Computed values

r²SCAN+rVV10 run on KNa2SbCl6 in R3, 121Sb Mössbauer spectrum finished: δIS (Sb, rel. to InSb) = -10.39 mm/s, antimony nuclear quadrupole coupling e²Qq = 1.20 mm/s, zz component of the Sb electric-field-gradient tensor in its principal axis system = -2.74 ×10²¹ V/m², η of the EFG at Sb = 0.00
r²SCAN+rVV10 run on La3Sb in Pm-3m, 121Sb Mössbauer spectrum finished: δIS (Sb, rel. to InSb) = 1.68 mm/s, antimony nuclear quadrupole coupling e²Qq = 0.00 mm/s
r²SCAN+rVV10 run on C12H16Cl5N2Sb in P-1, recoil-free γ-ray resonance absorption by antimony-121 finished: δIS (Sb, rel. to InSb) = -9.44 mm/s, antimony nuclear quadrupole coupling e²Qq = 2.13 mm/s, zz component of the Sb electric-field-gradient tensor in its principal axis system = -4.85 ×10²¹ V/m², η of the EFG at Sb = 0.12
r²SCAN+rVV10 run on SbI2F6 in P-1, recoil-free γ-ray resonance absorption by antimony-121 finished: δIS (Sb, rel. to InSb) = 9.88 mm/s, antimony nuclear quadrupole coupling e²Qq = -1.02 mm/s, zz component of the Sb electric-field-gradient tensor in its principal axis system = 2.33 ×10²¹ V/m², η of the EFG at Sb = 0.68
DFT (r2SCAN) run on Cu2MgSbS4 in I-42m, recoil-free γ-ray resonance absorption by antimony-121 finished: δIS (Sb, rel. to InSb) = -5.63 mm/s, antimony nuclear quadrupole coupling e²Qq = -1.26 mm/s, zz component of the Sb electric-field-gradient tensor in its principal axis system = 2.88 ×10²¹ V/m², η of the EFG at Sb = 0.00
r²SCAN+rVV10 run on Na3Sr3Bi2Sb in P-62m, recoil-free γ-ray resonance absorption by antimony-121 finished: δIS (Sb, rel. to InSb) = 1.34 mm/s, antimony nuclear quadrupole coupling e²Qq = 3.05 mm/s, zz component of the Sb electric-field-gradient tensor in its principal axis system = -6.96 ×10²¹ V/m², η of the EFG at Sb = 0.00
DFT (r2SCAN) run on Ta2Ir2InSb in I-42d, recoil-free γ-ray resonance absorption by antimony-121 finished: δIS (Sb, rel. to InSb) = 3.18 mm/s, antimony nuclear quadrupole coupling e²Qq = -0.47 mm/s, zz component of the Sb electric-field-gradient tensor in its principal axis system = 1.08 ×10²¹ V/m², η of the EFG at Sb = 0.00
r²SCAN+rVV10 run on Sb2AsTe in R-3m, recoil-free γ-ray resonance absorption by antimony-121 finished: δIS (Sb, rel. to InSb) = -4.13 mm/s, antimony nuclear quadrupole coupling e²Qq = -0.56 mm/s, zz component of the Sb electric-field-gradient tensor in its principal axis system = 1.28 ×10²¹ V/m², η of the EFG at Sb = 0.00
r²SCAN+rVV10 run on Cs2Sb2Se5 in P-1, recoil-free γ-ray resonance absorption by antimony-121 finished: δIS (Sb, rel. to InSb) = -4.11 mm/s, antimony nuclear quadrupole coupling e²Qq = 8.61 mm/s, zz component of the Sb electric-field-gradient tensor in its principal axis system = -19.6 ×10²¹ V/m², η of the EFG at Sb = 0.44
r²SCAN+rVV10 run on KSbCl4 in C2/c, 121Sb Mössbauer spectrum finished: δIS (Sb, rel. to InSb) = -6.77 mm/s, antimony nuclear quadrupole coupling e²Qq = 8.12 mm/s, zz component of the Sb electric-field-gradient tensor in its principal axis system = -18.5 ×10²¹ V/m², η of the EFG at Sb = 0.21
r²SCAN+rVV10 run on Y8PtSb3Te4 in R-3m, recoil-free γ-ray resonance absorption by antimony-121 finished: δIS (Sb, rel. to InSb) = 1.59 mm/s, antimony nuclear quadrupole coupling e²Qq = -0.79 mm/s, zz component of the Sb electric-field-gradient tensor in its principal axis system = 1.81 ×10²¹ V/m², η of the EFG at Sb = 0.26
DFT (r2SCAN) run on Sc10Si3Sb3 in P-62m, recoil-free γ-ray resonance absorption by antimony-121 finished: δIS (Sb, rel. to InSb) = 1.71 mm/s, antimony nuclear quadrupole coupling e²Qq = -4.88 mm/s, zz component of the Sb electric-field-gradient tensor in its principal axis system = 11.1 ×10²¹ V/m², η of the EFG at Sb = 0.10
r²SCAN+rVV10 run on BaCaAuSb in F-43m, recoil-free γ-ray resonance absorption by antimony-121 finished: δIS (Sb, rel. to InSb) = 0.65 mm/s, antimony nuclear quadrupole coupling e²Qq = 0.00 mm/s
DFT (r2SCAN) run on Nb5Sb in Cmmm, 121Sb Mössbauer spectrum finished: δIS (Sb, rel. to InSb) = 2.74 mm/s, antimony nuclear quadrupole coupling e²Qq = -1.14 mm/s, zz component of the Sb electric-field-gradient tensor in its principal axis system = 2.61 ×10²¹ V/m², η of the EFG at Sb = 0.46
r²SCAN+rVV10 run on SbCl3F6 in Cmce, recoil-free γ-ray resonance absorption by antimony-121 finished: δIS (Sb, rel. to InSb) = 9.91 mm/s, antimony nuclear quadrupole coupling e²Qq = -1.50 mm/s, zz component of the Sb electric-field-gradient tensor in its principal axis system = 3.42 ×10²¹ V/m², η of the EFG at Sb = 0.12
DFT (r2SCAN) run on La6Co13Sb in I4/mcm, recoil-free γ-ray resonance absorption by antimony-121 finished: δIS (Sb, rel. to InSb) = 1.47 mm/s, antimony nuclear quadrupole coupling e²Qq = 0.12 mm/s, zz component of the Sb electric-field-gradient tensor in its principal axis system = -0.28 ×10²¹ V/m², η of the EFG at Sb = 0.00